{"compound": "orthorhombic Bi₃In₂Se₇I", "space_group": "Pnma", "method": "r2SCAN+rVV10", "formation enthalpy [eV per atom]": -0.55}
{"compound": "orthorhombic Mn₂FeGe₃", "space_group": "P2₁2₁2₁", "method": "DFT-r2SCAN", "formation enthalpy [eV per atom]": -0.01}
{"compound": "hexagonal Fe₃GaSi₂", "space_group": "P6/mmm", "method": "r2SCAN+rVV10", "formation enthalpy [eV per atom]": -0.21}
{"compound": "Mg2MnGa3", "space_group": "Cmcm", "method": "DFT-r2SCAN", "formation enthalpy [eV per atom]": -0.20}
{"compound": "Zr2Ti3Ge4", "space_group": "Pnma", "method": "DFT-r2SCAN", "formation enthalpy [eV per atom]": -0.89}
{"compound": "zinc-blende ZnO", "method": "DFT-HSE06", "formation enthalpy [eV per atom]": -1.53, "experimental value": "ZnO (P63mc): formation enthalpy -348 kJ/mol, or -1.8 eV/atom (298 K)"}
{"compound": "cubic La₁₂Co₆Ag", "space_group": "Im3̄", "method": "DFT-r2SCAN", "formation enthalpy [eV per atom]": -0.02}
{"compound": "hexagonal CaIr₃Ga₂", "space_group": "P6/mmm", "method": "DFT-r2SCAN", "formation enthalpy [eV per atom]": -0.55}